Calculated properties

HSE06//r2SCAN+rVV10 predicts that the removal of one surface atom as AlCl3(g) on restructured amorphous Al₂O₃ surface bearing OH groups following uptake of 3.6 HCl per nm² (1.11 nm² supercell) (remark: not checked against measurements; a rebuilt layer, which a real surface needn't reach; an upper bound; one patch of a glass that a learned potential made) has a removal energy (at the easiest site found, with any ligands taken from the surface) of 2.62 eV. RPBE//r2SCAN+rVV10 gives the removal of one surface atom as GeF4(g) on Si0.5Ge0.5(100)-(2×1), with one Cl on each dimer atom, after replacing 4.9 Cl per nm² by F (1.23 nm² cell) (remark: not checked against measurements; a rebuilt layer, which a real surface needn't reach; an upper bound; one random arrangement of the alloy) a removal energy (at the easiest site found, with any ligands taken from the surface) of 5.24 eV. rev-vdW-DF2//r2SCAN+rVV10 predicts that the removal of one surface atom as InH3(g) on InP(110) + 16.3 H/nm² (adsorbed on the bare surface) (1.47 nm² supercell) (remark: not checked against measurements; a rebuilt layer, which a real surface needn't reach; an upper bound) has a removal energy (at the easiest site found, with any ligands taken from the surface) of 2.99 eV. RPBE//r2SCAN+rVV10 gives the removal of one surface atom as W(g) on clean W(110) surface after uptake of 7.1 Cl atoms/nm² (0.85 nm² supercell) (remark: not checked against measurements; an upper bound) a removal energy (at the easiest site found, with any ligands taken from the surface) of 8.07 eV. rev-vdW-DF2//r2SCAN+rVV10 gives the removal of one surface atom as MgCl2(g) on pristine MgO(100) after adsorption of 8.5 HCl/nm² (1.41 nm² supercell) (remark: not checked against measurements; a rebuilt layer, which a real surface needn't reach; an upper bound) a removal energy (at the easiest site found, with any ligands taken from the surface) of 3.24 eV. RPBE//r2SCAN+rVV10 predicts that the removal of one surface atom as CuCl(g) on clean Cu(110) surface after uptake of 8.4 Cl atoms/nm² (0.72 nm² supercell) (remark: not checked against measurements; an upper bound) has a removal energy (at the easiest site found, with any ligands taken from the surface) of 1.62 eV. r2SCAN+rVV10 predicts that the removal of one surface atom as H2O(g) on initially bare m-HfO₂(1̄11) after adsorption of 6.9 HF/nm² (1.31 nm² supercell) (remark: not checked against measurements; a rebuilt layer, which a real surface needn't reach; an upper bound) has a removal energy (at the easiest site found, with any ligands taken from the surface) of 1.55 eV. RPBE//r2SCAN+rVV10 gives the removal of one surface atom as Ni(g) on NiAl(110) + 17.3 Br/nm² (adsorbed on the bare surface) (0.92 nm² supercell) (remark: not checked against measurements; a rebuilt layer, which a real surface needn't reach; an upper bound) a removal energy (at the easiest site found, with any ligands taken from the surface) of 1.76 eV.